At the TM level, the CaPtH4 (100) surface in Immm (7.7 Å film) shows an ionization energy of 5.56 eV.

At the mBEEF level, the neutral point defect O_i in Ti5Ta2Pd in Fmm2 (32-atom cell) shows a density of states within about 0.4 eV of the Fermi level of 1.210 states/eV per atom.

According to MS-PBEl, the Ca2Mg3La (101) surface in P4/mmm (11.1 Å film) (remark: doubtful: it includes the strain energy of another functional's geometry) has a surface energy of 0.73 J/m².

At the DFT-HSE06 level, the neutral point defect V_Li in LiCaSb in Pnma (24-atom cell, from the pure elements) (remark: doubtful: it includes the strain energy of another functional's geometry) shows a formation energy of 1.84 eV.